Simulation summary

disordered RuO2 layer on Ru(0001), with 3.8 OH per nm² (a model of ruthenium's native oxide), tetrakis(ethylmethylamido)hafnium adsorbed, 1.57 nm² cell, gas at 10 Pa
functional: transition-state theory on optB88-vdW//r2SCAN+rVV10
remark: not checked against measurements; a lower, reacted state exists; includes a change of the surface's moments; includes a rearrangement of the surface; its electronic state is in doubt; one patch of a glass that a learned potential made
base-10 logarithm of the equilibrium fractional coverage of the intact adsorbate at 250 °C, without reactions: 0.0

amorphous SiO2 with 4.1 OH/nm², HfCl4 adsorbed on a full inhibitor layer of octylphosphonic acid (bound by OctPO3H2 + OH* → PC8H18O3* + H2O; 4.1 per nm²), less one molecule per cell,, in-plane cell area 1.45 nm²
functional: rev-vdW-DF2//r2SCAN+rVV10
remark: not checked against measurements; it binds more strongly between the inhibitors; one patch of a glass that a learned potential made; the reference layer relaxed to a lower form; the slab has a lower form
adsorption energy for molecular (undissociated) adsorption, negative if favorable: -0.56 eV

TiN (100), bare, reaction Mo(CO)6 → Mo(CO)5* + CO* at a full inhibitor layer of trimethoxy(phenyl)silane (bound by SiPh(OMe)3 → SiC8H11O2* + CH3O*; 1.1 per nm²), supercell area 1.78 nm², p_gas = 10 Pa
functional: transition-state theory on rev-vdW-DF2//r2SCAN+rVV10
remark: not checked against measurements; from a constrained structure, not a true saddle; the product can fall back, so it assumes a further step that takes 1 s; with estimated vibrations
log10(net TOF / s⁻¹) at 150 °C, without competing reactions: 0.9
log10(net TOF / s⁻¹) at 250 °C, without competing reactions: -2.3
log10(net TOF / s⁻¹) at 350 °C, without competing reactions: -4.5

bare tungsten(110), reaction [C4H9S]* + MoCl5 → Cl* + [C4H9S]MoCl4 at a full inhibitor layer of butanethiol (bound by BuSH → C4H9S* + ½ H2; 6.1 per nm²), supercell area 1.48 nm², p_gas = 10 Pa
functional: transition-state theory on rev-vdW-DF2//r2SCAN+rVV10
remark: not checked against measurements; each molecule is taken to wait as the bound ion; from a constrained structure, not a true saddle; the adsorbed precursor is ionized, so this holds only at about one per cell; the top may be a constrained point on the way into the layer; with estimated vibrations
E_a(from adsorbed state, 400 °C) in the Arrhenius rate law: 3.49 eV
log10[k(400 °C)/s⁻¹] for the adsorbed precursor state reacting: -14.4

bare Cu(111), reaction [C6H6N]* + SiH3(NSi2H6) → NSi2H6* + [C6H6N]SiH3 at a full inhibitor layer of aniline (bound by aniline → C6H6N* + ½ H2; 5.4 per nm²), 1.48 nm² cell, gas at 10 Pa
functional: transition-state theory on rev-vdW-DF2//r2SCAN+rVV10
remark: not checked against measurements; a surface atom is drawn up, over an unknown barrier; an inhibitor lifts off the surface, over an unknown barrier; from a constrained structure, not a true saddle; the final products' energy is unknown; with estimated vibrations
log10(net TOF / s⁻¹) at 150 °C, without competing reactions: -27.0
log10(net TOF / s⁻¹) at 250 °C, without competing reactions: -22.2
log10(net TOF / s⁻¹) at 350 °C, without competing reactions: -19.0

amorphous Al2O3 with 7.2 OH/nm², reaction O-H* + MoO2(acac)2 → O-MoO2(acac)* + Hacac (MoO2(acac)2 = bis(acetylacetonato)dioxomolybdenum) at a full inhibitor layer of bis(dimethylamino)dimethylsilane (bound by SiMe2(NMe2)2 + H* → SiC4H12N* + C2H7N; 1.8 per nm²), supercell area 1.11 nm², p_gas = 10 Pa
functional: transition-state theory on r2SCAN+rVV10
remark: not checked against measurements; a higher saddle may lie on the way; an unconfirmed saddle; crowded by its periodic images; one patch of a glass that a learned potential made; the slab has a lower form; with estimated vibrations
log10(net TOF / s⁻¹) at 150 °C, without competing reactions: -5.9
log10(net TOF / s⁻¹) at 250 °C, without competing reactions: -5.6
log10(net TOF / s⁻¹) at 350 °C, without competing reactions: -5.5

β-Si3N4(0001) with 6.0 OH and 6.0 NH per nm², carrying the product of O-H* + MoCp2H2 → O-MoH(C5H5)2* + H2, reaction MoH(C5H5)2* + H2 → MoH2(C5H5)2* + H* (with that H on an atom that held the fragment, and then MoC10H12 leaves to the gas), supercell area 1.50 nm², p_gas = 10 Pa
functional: transition-state theory on optB88-vdW//r2SCAN+rVV10
remark: not checked against measurements; an upper limit; the slab has a lower form
log10(net TOF / s⁻¹) at 150 °C, without competing reactions: -13.0
log10(net TOF / s⁻¹) at 250 °C, without competing reactions: -9.9
log10(net TOF / s⁻¹) at 350 °C, without competing reactions: -7.8
log10(net TOF / s⁻¹) at 450 °C, without competing reactions: -6.3

amorphous HfO2 with 6.7 OH/nm², reaction [C2H4S2]H* + HfCl4 → [C2H4S2]HfCl3* + HCl at a full inhibitor layer of 1,2-ethanedithiol (bound by ethanedithiol + OH* → C2H5S2* + H2O; 3.3 per nm²), less one molecule per cell,, supercell area 1.19 nm², p_gas = 10 Pa
functional: transition-state theory on ωB97M-V//r2SCAN+rVV10
remark: not checked against measurements; one patch of a glass that a learned potential made; with estimated vibrations
log10(net TOF / s⁻¹) at 150 °C, without competing reactions: -3.2
log10(net TOF / s⁻¹) at 250 °C, without competing reactions: 0.0
log10(net TOF / s⁻¹) at 350 °C, without competing reactions: 1.2

Si0.5Ge0.5(100) with OH on each dimer's Si and H on its Ge, on alternate sides of the row, reaction O-H* + MoCl5 → O-MoCl4* + HCl at a full inhibitor layer of (dimethylamino)trimethylsilane (bound by SiMe3(NMe2) + H* → SiC3H9* + C2H7N; 3.3 per nm²), less one molecule per cell,, supercell area 1.22 nm², p_gas = 10 Pa
functional: transition-state theory on optB88-vdW//r2SCAN+rVV10
remark: not checked against measurements; an electron may have moved between the precursor and the surface; one random arrangement of the alloy; with estimated vibrations
log10(net TOF / s⁻¹) at 250 °C, without competing reactions: 2.3
log10(net TOF / s⁻¹) at 400 °C, without competing reactions: 1.6
log10(net TOF / s⁻¹) at 550 °C, without competing reactions: 1.2

bare Ru(0001), reaction MoO2(acac)2 → MoO2(acac)* + acac* (MoO2(acac)2 = bis(acetylacetonato)dioxomolybdenum), 1.57 nm² cell
functional: optB88-vdW//r2SCAN+rVV10
remark: not checked against measurements
energy of the adsorbed products relative to the separated reactants: -3.41 eV

uncovered cubic TaN(100) in a distorted form, MoO2Br2 adsorbed, in-plane cell area 1.54 nm²
functional: r2SCAN+rVV10
remark: not checked against measurements; the ideal slab's distortion is peculiar to this cell
adsorption energy for molecular (undissociated) adsorption, negative if favorable: -6.75 eV

amorphous MoO3 with 4.1 OH per nm² (a model of molybdenum's native oxide), carrying the product of O-H* + MoCl5 → O-MoCl4* + HCl (with that O pulled off the surface), reaction MoOCl4* + H2 → MoHCl4(OH)*, 1.46 nm² cell
functional: rev-vdW-DF2//r2SCAN+rVV10
remark: not checked against measurements; one patch of a glass that a learned potential made; the precursor's own reaction is doubtful
energy of the adsorbed products relative to the separated reactants: 0.92 eV

bare W(110) versus amorphous SiO2 with 4.1 OH per nm², initial uptake of WF6 with no inhibitor, precursor at 10 Pa
functional: transition-state theory on optB88-vdW//r2SCAN+rVV10 (no better than guessing on published processes)
remark: r2SCAN+rVV10 missed its lab check on sticking probabilities; first steps on ideal surfaces, not a film's selectivity; one patch of a glass that a learned potential made; the slab has a lower form; this approach missed its lab check on selectivity
log10 of the uptake selectivity for W(110) over SiO2 (ratio of rates) at 250 °C: 6.3
log10 of the uptake selectivity for W(110) over SiO2 (ratio of rates) at 400 °C: 6.0
log10 of the uptake selectivity for W(110) over SiO2 (ratio of rates) at 550 °C: 5.8